DFT results

Task: estimate the PBEsol result for the neutral O_i defect in TiTaC2 (R-3m, no. 166) (28-atom cell).
Answer: largest displacement magnitude among host-lattice atoms 0.231 Å

Q: What does PET-OMAD-S (machine-learned potential) give for CaAgGaSb2 (P3m1)?
A: The volume is 26.1 A^3/atom.

Task: estimate the r2SCAN result for the cryolite-type Na3ScCl6 (010) surface (14.4 Å film).
Answer: electron affinity χ 3.64 eV

Task: estimate the LAK result for the Ag3PS4 (100) surface (Pmn21, no. 31) (7.5 Å film).
Answer: electron affinity χ 3.34 eV

Task: estimate the PBE result for the neutral V_N defect in TaMoN2 (P-3m1, no. 164) (36-atom cell, from the pure elements).
Answer: defect formation energy 2.46 eV

Q: What does r2SCAN give for the neutral La_Al defect in LaAlSi (I41md, no. 109) (30-atom cell)?
A: The average outward breathing displacement of the defect's nearest neighbours is 0.189 Å and the largest displacement magnitude among host-lattice atoms is 0.262 Å.

Q: What does PBEsol give for Pd2Si (P-62m)?
A: The DOS within ~0.4 eV of EF is 0.212 states/eV per atom.

Task: estimate the PBE result for a two-dimensional (2D) nanosheet of Fe4S2TeSe (remark: doubtful).
Answer: avg. NN distance rNN 2.226 Å, thickness between the outermost atoms 2.796 Å, unit cell dimension a 5.209 Å, mean Se–neighbor distance (4 nearest neighbors) 2.316 Å and mean Te–neighbor distance (4 nearest neighbors) 2.485 Å

Task: estimate the PBEsol result for a two-dimensional (2D) nanosheet of TiVCr2O4Cl4.
Answer: DOS within ~0.4 eV of EF 0.441 states/eV per atom, near-EF spin polarization 78.94 %, maximum atom-resolved spin moment 2.913 μ_B and alloy formation energy referenced to the corresponding VCrO2Cl2 and TiCrO2Cl2 sheets -16.34 meV atom⁻¹

Task: estimate the PBE result for the Te_S defect (site 2 of 3) in a sheet of ordered GeS1.5Se0.5 (1 in 18).
Answer: unit cell dimension a 3.510 Å, b 6.070 Å, thickness between the outermost atoms 3.392 Å, average distance from the impurity site to the 3 nearest atoms 2.757 Å and ΔA_atom/A_atom 1.088 %

Task: estimate the rSCAN result for a two-dimensional (2D) nanosheet of CrSiTeS2 (remark: not the ground state; doubtful: the k-points may have missed a band edge, or a crossing of bands).
Answer: electron affinity χ 4.53 eV

Q: What does MACE-MPA-0+D3(BJ) (machine-learned potential) give for Se substituting for N (site 6 of 6) in In2GaAl3N6 (P3m1) (1 in 18)?
A: The energy of substitution is 1.34 eV.

Task: estimate the PET-OMat-S (machine-learned potential) result for NiCdSn2 (P-3m1, no. 164) (remark: without LO-TO splitting).
Answer: highest Γ-point phonon frequency 182 1/cm

Q: What does PBE+D3(BJ) give for V substituting for Zr in ZrWS4 (P-6m2) (1 in 4)?
A: The energy of substitution is 1.19 eV.

Task: estimate the PET-OMat-S (machine-learned potential) result for a neutral Te-on-Se antisite (site 3 of 3) in Hf4Se3Te5 (P3m1) (36-atom cell, from the pure elements) (remark: doubtful: it includes the strain energy of another functional's geometry).
Answer: defect formation energy 0.90 eV

Q: What does HSEsol give for a two-dimensional (2D) nanosheet of Sb2SeTe2?
A: The calculated width of the largest electronic gap close to EF is 0.982 eV and the calculated E_LUMO − E_HOMO is 0.982 eV.

Task: estimate the WC result for Sn substituting for Hf in rock-salt HfN (Fm-3m) (25% Sn) (remark: doubtful).
Answer: DOS within ~0.4 eV of EF 0.346 states/eV per atom

Task: estimate the PBEsol result for VW2CN2 (Amm2, no. 38).
Answer: volume 9.7 A^3/atom

Q: What does HSE06@PBE give for the ordered Cd0.5Zn0.5S (11-20) surface (R3m, no. 160) (7.9 Å film)?
A: The E_vac − E_VBM is 6.78 eV.

Task: estimate the PBE result for the neutral V_Al defect in ScGa2AlN4 (P3m1, no. 156) (32-atom cell, from the pure elements) (remark: doubtful).
Answer: defect formation energy 8.65 eV

Q: What does r2SCAN give for ordered Si2.5Ge0.5C2 (Cm, no. 8)?
A: The DOS within ~0.4 eV of EF is 0.089 states/eV per atom.

Task: estimate the MACE-MPA-0 (machine-learned potential) result for the (010) surface of TiTaNbC3 (Imm2) (6.7 Å film).
Answer: surface formation energy 2.00 J m⁻²

Q: What does rVV10 give for InSbSe3 (R3m, no. 160)?
A: The volume is 27.5 A^3/atom.

Task: estimate the MACE-MPA-0 (machine-learned potential) result for the neutral V_Na defect (site 2 of 2) in Na3LiAl4O8 (C2, no. 5) (32-atom cell, from the pure elements).
Answer: defect formation energy 2.88 eV